* β-Si3N4, V_Si center, charge -1, spin 1/2, about C1 symmetry, nucleus: Si with 4 N at 1.69 to 1.74 Å, 1.69 Å from the atom with the most spin: DD-PBE0 on HSE06 geometries Voronoi spin population of the atom 0.011 electrons
* sinoite (Si2N2O), P_Si–H_i center, charge +1, spin 1/2, about C1 symmetry, nucleus: Si with 1 O at 1.62 Å and 3 N at 1.72 to 1.74 Å, 2.82 Å from the atom with the most spin: DFT-HSE06 (remark: this charge is never the stable one) Voronoi spin population of the atom -0.001 electrons, Np↑ − Np↓ in the atom's PAW sphere -0.001 electrons, d-orbital spin population in the atom's PAW sphere -0.001 electrons
* 4H-SiC in P63mc, W on Si's site, 4H polytype, charge +1, spin 1/2, on the quasi-cubic site of Si, about Cs symmetry, nucleus: Si with 4 C at 1.87 to 1.88 Å, 3.14 Å from the atom with the most spin, mean of 2 alike: PBEsol on HSE06 geometries Voronoi spin population of the atom 0.024 electrons
* diamond cubic Si in Fd-3m, No. 227, C_Si–Zn_Si center, charge -1, spin 1/2, about Cs symmetry, nucleus: Si with 4 Si at 2.35 to 2.36 Å, 3.88 Å from the atom with the most spin, mean of 2 alike: r²SCAN on HSE06 geometries Voronoi spin population of the atom 0.018 electrons